Computed values

r2SCAN+rVV10 predicts that TiNb2Mo5 [I4/mmm] has a density of states within about 0.4 eV of the Fermi level of 0.792 states/eV per atom.